Simulation summary

Calculations on Cl_O in silver copper oxide (AgCuO₂) (C2/m, monoclinic) with DFT-HSE06 yield a charge-state transition level (+/0) referenced to the VBM of 0.00 eV and a charge-state transition level (+/0) under the CBM of 0.89 eV.
With DD-RSH-CAM, we obtain for N_Ge in barium germanide (Ba₂Ge) (Pnma, orthorhombic) (remark: further charges may be stable) a charge-state transition level (+/0) referenced to the VBM of 0.19 eV and a charge-state transition level (+/0) under the CBM of 0.00 eV.
Calculations on Fe on Sb's site in PbSb2O6-type CaSb2O6 (P-31m) with DFT-HSE06 (remark: further charges may be stable) yield a charge-state transition level (+/0) referenced to the VBM of 0.43 eV, a charge-state transition level (+/0) under the CBM of 4.36 eV, a charge-state transition level (0/−) referenced to the VBM of 2.39 eV, a charge-state transition level (0/−) under the CBM of 2.39 eV, a charge-state transition level (−/2−) referenced to the VBM of 2.77 eV and a charge-state transition level (−/2−) under the CBM of 2.01 eV.
Calculations on Vac_S in ordered CdTe₀.₂₅Se₀.₂₅S₀.₅ (I4̄2m, tetragonal) with DD-RSH-CAM (remark: further charges may be stable) yield a charge-state transition level (2+/0) referenced to the VBM of 1.48 eV and a charge-state transition level (2+/0) under the CBM of 0.55 eV.
Calculations on Hᵢ in mercury cadmium selenide (HgCd₂Se₃) (Cc, monoclinic) with r2SCAN+rVV10 with HSE06 band edges yield a charge-state transition level (+/0) referenced to the VBM of 0.93 eV and a charge-state transition level (+/0) under the CBM of 0.01 eV.
With r2SCAN with HSE06 band edges, we obtain for O vacancy in BaSr2GaO4F (I4/mcm) (remark: further charges may be stable) a charge-state transition level (2+/+) referenced to the VBM of 2.29 eV, a charge-state transition level (2+/+) under the CBM of 3.44 eV, a charge-state transition level (+/0) referenced to the VBM of 2.79 eV and a charge-state transition level (+/0) under the CBM of 2.94 eV.
With DFT-HSE06, we obtain for Nd on Zn's site in chalcopyrite ZnSiAs2 (I-42d) (remark: 4f levels left out) a charge-state transition level (+/0) referenced to the VBM of 1.53 eV, a charge-state transition level (+/0) under the CBM of 0.24 eV, a charge-state transition level (0/−) referenced to the VBM of 1.65 eV and a charge-state transition level (0/−) under the CBM of 0.11 eV.
With DFT-r2SCAN, we obtain for C on As's site next to O on As's site in zinc-blende AlAs (F-43m) a charge-state transition level (0/2−) referenced to the VBM of 1.61 eV.
Calculations on Lu_Hf-Sr_Hf in baddeleyite-type HfO₂ with DFT-r2SCAN (remark: the host may rearrange around Lu_Hf–Sr_Hf(-1)) yield a charge-state transition level (−/3−) referenced to the VBM of 0.87 eV.
With r2SCAN with HSE06 band edges, we obtain for Laᵢ in lanthanum copper sulfide (LaCuS₂) (P2₁/c, monoclinic) a charge-state transition level (3+/2+) referenced to the VBM of 1.42 eV, a charge-state transition level (3+/2+) under the CBM of 0.77 eV, a charge-state transition level (0/−) referenced to the VBM of 2.04 eV and a charge-state transition level (0/−) under the CBM of 0.15 eV.
With r2SCAN+rVV10 with HSE06 band edges, we obtain for C on Bi's site in La3Cu3Bi4 (I-43d) a charge-state transition level (0/−) referenced to the VBM of 0.01 eV and a charge-state transition level (0/−) under the CBM of 0.52 eV.
Calculations on Zrᵢ in NASICON-type SrZr₄(PO₄)₆ with r2SCAN with HSE06 band edges (remark: further charges may be stable) yield a charge-state transition level (+/0) referenced to the VBM of 5.88 eV and a charge-state transition level (+/0) under the CBM of 0.53 eV.
Calculations on O vacancy in smithsonite (ZnCO3) (R-3c) with r2SCAN with HSE06 band edges yield a charge-state transition level (−/2−) referenced to the VBM of 5.44 eV and a charge-state transition level (−/2−) under the CBM of 0.39 eV.
With DD-RSH-CAM, we obtain for Vac_Te in Zn₃TeS₂ (Cc, monoclinic) a charge-state transition level (2+/0) referenced to the VBM of 1.54 eV and a charge-state transition level (2+/0) under the CBM of 1.55 eV.
With r2SCAN with HSE06 band edges, we obtain for Hᵢ in CaGeSiO₅ (C2/c, monoclinic) (remark: further charges may be stable) a charge-state transition level (+/−) referenced to the VBM of 4.53 eV and a charge-state transition level (+/−) under the CBM of 1.19 eV.
With r2SCAN with HSE06 band edges, we obtain for Srᵢ in strontium bismuth oxide (Sr₂Bi₂O₇) (Imma, orthorhombic) (remark: further charges may be stable) a charge-state transition level (2+/+) referenced to the VBM of 1.62 eV, a charge-state transition level (2+/+) under the CBM of 0.05 eV and a charge-state transition level (+/0) under the CBM of 0.01 eV.